Simulation summary

Compound, Symmetry, Case, Theory, Remark, Result
"a-HfO2 surface, F surface density 6.7 nm⁻²", -, "ligand transfer F* + Zn(C2H5)2 → C2H5* + ZnF(C2H5), which hands C2H5 to a top Hf atom (originally bonded to 5 F and 1 O), 1.19 nm² slab cell", r²SCAN+rVV10, "one patch of a glass that a learned potential made; the surface is metastable, as it has a lower form", zero-point correction to the activation barrier (from the adsorbed state) -0.02 eV; zero-point correction to the transition-state energy (relative to the separated reactants) -0.01 eV; zero-point correction to the adsorption energy before reaction 0.02 eV; zero-point correction to the reaction energy (from the separated reactants to the separated products) -0.01 eV
OH-covered a-SiO2 with 4.1 OH nm⁻², -, "reaction O-SiH3* + H2O → O-SiH2(OH)* + H2 (co-reactant's ligand exchange; following O-H* + SiH3(NiPr2) → O-SiH3* + HNiPr2; the grafted Si is bonded to one O of the surface), in-plane supercell area 1.45 nm²", transition-state theory on ωB97M-V//r²SCAN+rVV10, r2SCAN+rVV10 missed its lab check on barriers; one patch of a glass that a learned potential made, "log10 of the rate of crossing the barrier in s⁻¹ (from the gas at 1 Torr, per free site, 100 °C) -10.0; log10 of the rate of crossing the barrier in s⁻¹ (from the gas at 1 Torr, per free site, 200 °C) -7.9; log10 of the rate of crossing the barrier in s⁻¹ (from the gas at 1 Torr, per free site, 300 °C) -6.7; log10 of the rate of crossing the barrier in s⁻¹ (from the gas at 1 Torr, per free site, 400 °C) -5.7; log10 of the rate constant of crossing the barrier in s⁻¹ (from the adsorbed state, 100 °C) -7.0; log10 of the rate constant of crossing the barrier in s⁻¹ (from the adsorbed state, 200 °C) -3.5"
amorphous form of InGaZnO4, -, "O atom (neighbours Ga at 1.83 Å (which has 5 O), In at 2.08 Å (6 O), In at 2.25 Å (6 O)), undefected host, quenched structure no. 3, broadening width 1 eV, energies corrected to reproduce the experimental peak in ZnO", r²SCAN with a full core hole, not checked against measurements; a learned potential made the glass, peak cross-section of the O K-edge absorption (1st of 3 peaks) 1.25 Mb; peak cross-section of the O K-edge absorption (2nd of 3 peaks) 0.59 Mb; peak cross-section of the O K-edge absorption (3rd of 3 peaks) 0.58 Mb
Ru, "P63/mmc, hexagonal", Re substituting for Ru at the I2 intrinsic stacking fault on (0001), r2SCAN, not checked against measurements; the reference site may not be converged, "segregation energy (on the site nearest the fault plane, negative if bound) 0.024 eV; segregation energy (on the lowest site near the fault, negative if bound) -0.022 eV"
V_O defect in the interface region of a-Al2O3 on a-SiO2, -, "2.1 Å into the amorphous Al2O3 from interface 1, site bonded to 3 Al, E_F at the VBM of amorphous Al2O3, vs. O2 molecules", HISS, one site in one model; not checked against measurements, formation energy (charge +1) 2.68 eV; formation energy (charge 0) 6.88 eV
Hf on Mo's site beside a vacancy of S in free-standing monolayer 2H-MoS2, -, -, dielectric-dependent range-separated hybrid r²SCAN, such values missed their lab check, transition level above valence band (-1/-2) 2.18 eV; transition level below conduction band (-1/-2) 0.57 eV; transition level relative to the vacuum level (-1/-2) -4.48 eV
"NiSi (MnP-type), (101) twin boundary, B on Si site", -, "on the most open Si site of the GB, 1 solute/1.01 nm²", r2SCAN, not checked against measurements; the solute relaxes over 1 Å off that site, segregation energy from a substitutional site in bulk NiSi (negative if bound) 0.20 eV
amorphous Ga2O3, -, "O atom (bonded to 3 Ga at 1.87 to 1.95 Å), defect-free, quenched sample 2", r²SCAN with semicore states, such values missed their lab check; a learned potential made the glass, quadrupole coupling C_Q of ¹⁷O 5.59 MHz
dissociation of adsorbed MoNF5 into adsorbed MoNF4 and F on Mo/N-terminated β-Mo2N(001), -, -, rev-vdW-DF2, -, Mo-F distance in the transition state (breaking bond) 2.78 Å; magnitude of the transition state's imaginary frequency (rigid slab) 163 cm-1; net Bader charge on the adsorbate in the transition state -2.81 e; zero-point correction to the forward barrier -0.02 eV
amorphous phase of In-Ga-Zn-O with 1:2:1 cation stoichiometry, -, "O atom (neighbours Ga at 1.88 Å (which has 4 O), Ga at 1.92 Å (5 O), Zn at 2.21 Å (5 O), In at 2.31 Å (5 O); 2.72 Å from the defect) at an O vacancy holding two H (charge +1; as H2; the missing O was bonded to 2 In, 1 Ga and 1 Zn; nearest metals Zn at 2.3 Å, In at 2.3 Å, In at 2.5 Å, Ga at 2.5 Å and In at 3.3 Å)", HSE06 on r²SCAN geometries, a learned potential made the glass; this form is never the stable one in HSE06, net s spin on the atom (in its PAW sphere) 0.007 electrons; net p spin on the atom (in its PAW sphere) 0.043 electrons
SrCa2In2Ge, Cmcm, "r2SCAN structure, axes a < b < c", HSE06, -, ballistic conductance per area (across the (111) plane) 0.342 ×10¹⁵ S/m²
amorphous InGaO_x (In/Ga = 3/1), -, "O atom (bonded to 4 In at 2.06 to 2.32 Å), pristine, quenched model 2", LAK on r²SCAN geometries, such values missed their lab check; a learned potential made the glass, quadrupole coupling C_Q of ¹⁷O 1.68 MHz
OH-terminated α-Al2O3(0001) with 15.3 bridging OH nm⁻², -, "band of the rock of CH3 bonded to Si (mixed with the antisymmetric Si-C stretch of CH3 bonded to Si; the lower in wavenumber of 2 such; one mode per cell) at the reacting site after the step O-H* + SiMe2(NMe2)2 → O-SiMe2(NMe2)* + HNMe2, 1.4 nm² per periodic cell", rev-vdW-DF2, not checked against measurements; the product may have lower forms, "infrared intensity (per cell, field normal to the surface) 1.9 km/mol"
"m-phase HfO2 (P21/c), uncompensated V_O site fraction 3.12%", -, "constrained to polar-phase (001) (ε_biaxial = -2%), own most stable orientation, Hf32O62 per cell", LDA, not checked against measurements, shortest edge of the pseudocubic cell 4.874 Å; middle edge of the pseudocubic cell 5.079 Å; longest edge of the pseudocubic cell 5.280 Å
rutile SnO2, "P42/mnm, tetragonal", "Fe dopant on a Sn site, charge 0, spin 2, about D2h symmetry", HSE06, -, net spin on all the Fe atoms 3.76 electrons; net spin on all the O atoms 0.20 electrons; net spin on all the Sn atoms 0.04 electrons
clean Cu(111), -, "reaction [C4H9S]* + MoCl5 → Cl* + [C4H9S]MoCl4 at a full inhibitor layer of butanethiol (bound by BuSH → C4H9S* + ½ H2; 6.1 per nm²), cell footprint 1.48 nm², gas pressure set to 10 Pa", transition-state theory on optB88-vdW//r²SCAN+rVV10, "not checked against measurements; a higher saddle may lie on the way; an inhibitor lifts off the surface, over an unknown barrier; from a constrained structure, not a true saddle; includes a rearrangement of the surface; the adsorbed precursor is ionized, so this holds only at about one per cell; the top may be a constrained point on the way into the layer; with estimated vibrations", Arrhenius activation energy of the reaction from the adsorbed state (400 °C) 2.51 eV; log10 of the rate constant of the reaction from the adsorbed state in s⁻¹ (400 °C) -6.4